First-principles data

PdNi7GeSi7 (Pm), neutral Si vacancy (site 3 of 7), 32-atom cell by DFT-r2SCAN → average outward displacement of the defect's nearest neighbors 0.014 Å, maximum host-atom displacement 0.138 Å
intermetallic ZrIr2Pd (No. 123), neutral Ir on the Zr site, supercell size: 32 atoms by DFT-r2SCAN → average outward displacement of the defect's nearest neighbors -0.057 Å, maximum host-atom displacement 0.065 Å
lanthanum platinum aluminum germanide (La2Pt4AlGe3) (No. 115), neutral missing Pt atom (site 3 of 3), supercell size: 30 atoms by DFT-r2SCAN → average outward displacement of the defect's nearest neighbors -0.067 Å, maximum host-atom displacement 0.119 Å
AlB2-type BaGa2, neutral missing Ba atom, supercell size: 24 atoms by DFT-r2SCAN → average outward displacement of the defect's nearest neighbors -0.006 Å, maximum host-atom displacement 0.011 Å
barium tantalum ruthenium oxide (Ba2TaRuO6) (No. 123), neutral missing O atom (next to 1 Ru and 1 Ta), supercell size: 30 atoms by DFT-r2SCAN → average outward displacement of the defect's nearest neighbors -0.141 Å, maximum host-atom displacement 0.279 Å
La2Pt4Ga3Si (C222), neutral Pt vacancy (site 3 of 3), 30-atom cell by DFT-r2SCAN → average outward displacement of the defect's nearest neighbors -0.125 Å, maximum host-atom displacement 0.390 Å
ordered Sc2S0.5Se2.5 (No. 12), neutral missing Sc atom (next to 1 S and 5 Se), supercell size: 30 atoms by DFT-r2SCAN → average outward displacement of the defect's nearest neighbors -0.354 Å, maximum host-atom displacement 0.798 Å
intermetallic Fe3Co4 (No. 166), neutral missing Fe atom (next to 8 Co), supercell size: 28 atoms by DFT-PBEsol → average outward displacement of the defect's nearest neighbors -0.031 Å, maximum host-atom displacement 0.047 Å
Pb4F7I (Cmcm), neutral Pb vacancy (4-fold site), 24-atom cell by DFT-r2SCAN → average outward displacement of the defect's nearest neighbors 0.167 Å, maximum host-atom displacement 0.327 Å
MgLaSb2 (P4/nmm), neutral Sb vacancy (4-fold site), 32-atom cell by DFT-r2SCAN → average outward displacement of the defect's nearest neighbors -0.248 Å, maximum host-atom displacement 0.249 Å
ordered Hf0.875Zr0.125N (No. 2), neutral missing Hf atom (site 1 of 4), supercell size: 32 atoms by DFT-r2SCAN → average outward displacement of the defect's nearest neighbors 0.098 Å, maximum host-atom displacement 0.138 Å
tantalum nickel germanide (TaNiGe) (No. 189), neutral Ni on the Ta site, supercell size: 27 atoms by DFT-r2SCAN → average outward displacement of the defect's nearest neighbors -0.019 Å, maximum host-atom displacement 0.253 Å
strontium lead telluride (Sr3PbTe4) (No. 47), neutral missing Pb atom, supercell size: 32 atoms by DFT-r2SCAN → average outward displacement of the defect's nearest neighbors 0.113 Å, maximum host-atom displacement 0.243 Å
InGa3PAs3 (R3m), neutral Ga vacancy (site 2 of 3), 32-atom cell by DFT-r2SCAN → average outward displacement of the defect's nearest neighbors -0.066 Å, maximum host-atom displacement 0.258 Å
lead cadmium tin selenide (PbCdSn2Se4) (No. 47), neutral Pb on the Se site (next to 2 Cd and 4 Sn), supercell size: 32 atoms by DFT-r2SCAN → average outward displacement of the defect's nearest neighbors 0.054 Å, maximum host-atom displacement 0.083 Å
NaCdSbS3 (C2/c), neutral S vacancy (4-fold site), 24-atom cell by DFT-r2SCAN (remark: doubtful: the result may have an error that comes from the set-up or the analysis) → average outward displacement of the defect's nearest neighbors -0.451 Å
Hf3Sn2Se5Te5 (No. 1), neutral missing Se atom (site 2 of 5), supercell size: 30 atoms by r²SCAN+D3(BJ) → average outward displacement of the defect's nearest neighbors -0.004 Å, maximum host-atom displacement 1.312 Å
Zr7CN6 (No. 12), neutral missing N atom (site 1 of 3), supercell size: 42 atoms by DFT-r2SCAN → average outward displacement of the defect's nearest neighbors 0.069 Å, maximum host-atom displacement 0.076 Å
V3Mo5N8 (P-3m1), neutral V-on-Mo antisite (site 2 of 3), 32-atom cell by DFT-r2SCAN → average outward displacement of the defect's nearest neighbors -0.041 Å, maximum host-atom displacement 0.043 Å
ordered Hf0.5Ti1.5CN (No. 166), neutral missing Ti atom (next to 3 C and 3 N), supercell size: 32 atoms by DFT-r2SCAN → average outward displacement of the defect's nearest neighbors 0.091 Å, maximum host-atom displacement 0.133 Å
lead mercury zinc telluride (PbHgZn2Te4) (No. 25), neutral missing Zn atom, supercell size: 32 atoms by DFT-r2SCAN → average outward displacement of the defect's nearest neighbors -0.027 Å, maximum host-atom displacement 0.291 Å
tantalum tungsten molybdenum sulfide (TaWMo2S8) (No. 6), neutral missing S atom (site 4 of 8), supercell size: 24 atoms by r²SCAN+D3(BJ) → average outward displacement of the defect's nearest neighbors -0.026 Å, maximum host-atom displacement 0.038 Å
intermetallic BaAu2AlSn (No. 129), neutral Sn on the Au site (4-fold site), supercell size: 30 atoms by DFT-r2SCAN → average outward displacement of the defect's nearest neighbors 0.140 Å, maximum host-atom displacement 0.175 Å
Zr5Zn2Sn (Fmmm), neutral Sn vacancy, 32-atom cell by DFT-PBEsol → average outward displacement of the defect's nearest neighbors -0.061 Å, maximum host-atom displacement 0.196 Å
intermetallic Hf6Ir5Rh (No. 2), neutral Ir on the Hf site (site 1 of 3), supercell size: 24 atoms by DFT-r2SCAN → average outward displacement of the defect's nearest neighbors -0.011 Å, maximum host-atom displacement 0.118 Å
ordered Hf0.5Ti0.5NiCuGa (No. 115), neutral Hf on the Cu site, supercell size: 32 atoms by DFT-r2SCAN (remark: doubtful: the result may have an error that comes from the set-up or the analysis) → average outward displacement of the defect's nearest neighbors 0.040 Å
intermetallic YTiPt6 (No. 123), neutral missing Ti atom, supercell size: 32 atoms by DFT-r2SCAN → average outward displacement of the defect's nearest neighbors -0.009 Å, maximum host-atom displacement 0.025 Å
iridium indium bismuth oxide (IrIn2BiO8) (No. 65), neutral missing O atom (next to 1 Bi and 2 In), supercell size: 24 atoms by DFT-r2SCAN (remark: not the ground state) → average outward displacement of the defect's nearest neighbors 0.090 Å, maximum host-atom displacement 0.227 Å
Mn2CuGe (P4/mmm), neutral Mn-on-Ge antisite, 32-atom cell by DFT-r2SCAN → average outward displacement of the defect's nearest neighbors 0.001 Å, maximum host-atom displacement 0.023 Å
intermetallic Ti3W (No. 63), neutral missing Ti atom (14-fold site), supercell size: 32 atoms by DFT-r2SCAN (remark: doubtful: a label or description may not fit the structure that was computed) → average outward displacement of the defect's nearest neighbors 0.012 Å
intermetallic WMo2Ru5 (No. 42), neutral Ru on the W site, supercell size: 32 atoms by DFT-r2SCAN → average outward displacement of the defect's nearest neighbors -0.023 Å, maximum host-atom displacement 0.078 Å
Sn4As3S (No. 65), neutral missing As atom (site 1 of 2), supercell size: 32 atoms by DFT-r2SCAN → average outward displacement of the defect's nearest neighbors -0.100 Å, maximum host-atom displacement 0.785 Å